Ce2O2BrCl (P4mm) by r2SCAN+U shifted to the HSE06 gap => energy at which direct absorption first reaches 1 per micrometre 3.75 eV, energy at which direct absorption first reaches 10 per micrometre 6.58 eV, coefficient of direct absorption for 589 nm light 0.00 per μm
RbTlPuF6 (P-31c) by r2SCAN shifted to the HSE06 gap => energy at which direct absorption first reaches 1 per micrometre 3.95 eV, calculated absorption onset relative to the band gap 0.08 eV, energy at which direct absorption first reaches 10 per micrometre 6.14 eV, coefficient of direct absorption for 589 nm light 0.00 per μm, limiting efficiency of a 0.5-micrometre-thick solar cell based on the direct absorption spectrum 0.0 %